Computed values

r2SCAN on HSE06 geometries run on m-HfO2, F–F defect pair (FO–FO), charge -1, spin 1/2, on the O site with 3 Hf at a mean 2.08 Å and the O site with 3 Hf at a mean 2.08 Å, about C1 symmetry, nucleus: Hf with 6 O at 2.03 to 2.39 Å and 1 F at 2.33 Å, 3.56 Å from the atom with the most spin (remark: hardly checked against measurements for such a metal; the orbital term is left out, and may be large; the isotropic part lacks core polarization) finished: isotropic hyperfine coupling constant of ¹⁷⁷Hf = -36.5 MHz, ¹⁷⁷Hf anisotropic hyperfine parameter b (A∥ = a + 2b) = -1.37 MHz